Calculated properties

According to r2SCAN meta-GGA, tetragonal BaCa₂RhIn (P4/mmm) has a net magnetic moment μ of 0.2 μB/atom.

According to r2SCAN meta-GGA, orthorhombic Yb₂Ni₃B₆ (Cmmm) has a net magnetic moment μ of 0.0 μB/atom.

According to r2SCAN+U, RbMgFeF6 (Imma) has a net magnetic moment μ of 0.0 μB/atom.

According to r2SCAN meta-GGA, tetragonal VMoPd (P4/nmm) has a net magnetic moment μ of 0.1 μB/atom.

At the r2SCAN+U+rVV10 level, monoclinic MgVBr₄ (P2/m) shows a net magnetic moment μ of 0.0 μB/atom.

According to r2SCAN meta-GGA, rhombohedral Co₃In₂S₂ (R3̄m) has a net magnetic moment μ of 0.0 μB/atom.

According to r2SCAN meta-GGA, hexagonal NbFe₆Ge₆ (P6/mmm) has a net magnetic moment μ of 0.0 μB/atom.

According to r2SCAN meta-GGA, cubic Ba₂CaNbO₆ (Fm3̄m) has a net magnetic moment μ of 0.1 μB/atom.

According to r2SCAN meta-GGA, cubic Mn₃IrGe (P2₁3) has a net magnetic moment μ of 0.7 μB/atom.

According to r2SCAN meta-GGA, rhombohedral Pu₂Rh₃Si (R3̄m) has a net magnetic moment μ of 0.0 μB/atom.

At the r2SCAN+U level, monoclinic Ni₃OF₅ (P2/m) shows a net magnetic moment μ of 0.3 μB/atom.

According to r2SCAN meta-GGA, MgMnRuGa (F-43m) has a net magnetic moment μ of 0.0 μB/atom.

At the r2SCAN meta-GGA level, Fe4Rh5Cu (P4/mmm) shows a net magnetic moment μ of 1.8 μB/atom.

At the r2SCAN meta-GGA level, orthorhombic Ni₅In (Cmmm) shows a net magnetic moment μ of 0.4 μB/atom.

According to r2SCAN meta-GGA, orthorhombic FeNi₂Ir (Pmmn) has a net magnetic moment μ of 1.3 μB/atom.

At the r2SCAN+U level, triclinic CaFeF₆ (P1̄) shows a net magnetic moment μ of 0.5 μB/atom.

According to r2SCAN+U+rVV10, monoclinic RbTl₂WCl₈ (P2/m) has a net magnetic moment μ of 0.0 μB/atom.

According to r2SCAN meta-GGA, NaAgIrF6 (P-31c) has a net magnetic moment μ of 0.1 μB/atom.

At the r2SCAN+U level, rhombohedral RbNa₂CeBr₆ (R3) shows a net magnetic moment μ of 0.1 μB/atom.

According to r2SCAN meta-GGA, Sc4Mn2Zn3C3 (C2/c) has a net magnetic moment μ of 0.0 μB/atom.

At the r2SCAN+U level, cubic Sr₂MnHfO₆ (Fm3̄m) shows a net magnetic moment μ of 0.0 μB/atom.

According to r2SCAN meta-GGA, cubic HfNiRuAl (F4̄3m) has a net magnetic moment μ of 0.1 μB/atom.

According to r2SCAN+U, cubic CaCo₃Pd₄O₁₂ (Im3̄) has a net magnetic moment μ of 0.0 μB/atom.

At the r2SCAN+U level, monoclinic BaCuNiF₇ (C2) shows a net magnetic moment μ of 0.0 μB/atom.